a single Cr adatom on monolayer 1T-PtSe2; r2SCAN+rVV10 (remark: may depend on the cell and k-mesh); nearest-neighbor Se distance at the lowest-energy site: 2.54 Å; h_ad at the global-minimum site (zero at the clean surface's outermost atom): 1.43 Å; QTAIM (Bader) charge at the minimum-energy site: 0.83 e; absolute value of the Hirshfeld-projected spin moment on the adatom, most stable site: 4.36 μ_B